Computed values

Task: estimate the r2SCAN+rVV10 result for an unsupported (110) nanosheet comprising 6 cationic layers of t-ZrO2 (P42/nmc) (hkl for a 3.6 × 3.6 × 5.2 Å cell, 2×1 in-plane cell, bare, symmetry enforced) (remark: not checked against measurements; keeps its phase only while its symmetry is held).
Answer: average metal–oxygen bond distance for surface O bonded to 2 cations 1.98 Å, ⟨q_Bader⟩ of surface O_2c -1.23 e, average metal–oxygen bond distance for surface O bonded to 3 cations 2.18 Å, ⟨q_Bader⟩ of surface O_3c -1.37 e, average metal–oxygen bond distance for surface O bonded to 4 cations 2.26 Å and ⟨q_Bader⟩ of surface O_4c -1.38 e

Q: What does r2SCAN+rVV10 give for a free-standing (001) slab of polar orthorhombic (Pca21) Hf0.5Zr0.5O2 with 6 cation layers (spontaneous polarization along c, Hf/Zr/Hf/Zr plane sequence, 1 NH2⁻/26 Å² added to the + face, 1 H⁺/26 Å² to the − face) (remark: not checked against measurements)?
A: The avg. O bond length (O CN = 2, negative polar face) is 2.01 Å, the mean atoms-in-molecules (AIM) charge per O atom bonded to 2 cations at the negative (P−) polar face is -1.24 e, the avg. O bond length (O CN = 3, negative polar face) is 2.17 Å, the mean atoms-in-molecules (AIM) charge per O atom bonded to 3 cations at the negative (P−) polar face is -1.35 e, the ⟨d(M–OH)⟩ for μ_2-OH on the P− face is 2.18 Å and the average Bader charge of OH coordinated to 2 cations on the negatively polarized surface is -0.68 e.

Q: What does r2SCAN+rVV10 give for a free-standing (100) slab of polar orthorhombic (Pca21) HfO2 with 2 cation layers (polar axis: c, in-plane lattice: relaxed, reference area: as cut, adsorbates: none) (remark: not checked against measurements; the film left that phase as it relaxed, and what it became depends on the search)?
A: The average metal–oxygen bond distance for surface O bonded to 2 cations is 1.95 Å, the ⟨q_Bader⟩ of surface O_2c is -1.22 e, the average metal–oxygen bond distance for surface O bonded to 4 cations is 2.21 Å and the ⟨q_Bader⟩ of surface O_4c is -1.37 e.